PET-MAD-S 1.6+D3(BJ) (machine-learned potential) run on CsNa2CuS2 [P4mm] finished: formation enthalpy = -0.76 eV per atom
PBEsol run on ZrSn₃S₈ [R3̄m] (remark: doubtful: it includes the strain energy of another functional's geometry) finished: formation enthalpy = -0.67 eV per atom
rSCAN run on ordered Sn₀.₂₅Ge₀.₇₅S [Pm] (remark: doubtful: it includes the strain energy of another functional's geometry) finished: formation enthalpy = -0.32 eV per atom
PBE run on ordered Mg₀.₅Cd₀.₅F₂ [Cmmm] finished: formation enthalpy = -2.83 eV per atom
r²SCAN run on CdMnTe₂ [P3̄m1] (remark: doubtful: it includes the strain energy of another functional's geometry) finished: formation enthalpy = -0.43 eV per atom
MACE-MPA-0 (machine-learned potential) run on Sb₂GaAs₃ [I4̄m2] finished: formation enthalpy = 0.10 eV per atom
RPBE run on ditantalum pentoxide (Ta₂O₅) [I4/mmm] finished: formation enthalpy = -2.67 eV per atom [lab value: Ta2O5 (phase not stated): formation enthalpy = -3.0308 eV/atom (298 K)]
SevenNet-l3i5 (machine-learned potential) run on CuSnO₂ [P4mm] (remark: doubtful: it includes the strain energy of another functional's geometry) finished: formation enthalpy = -0.85 eV per atom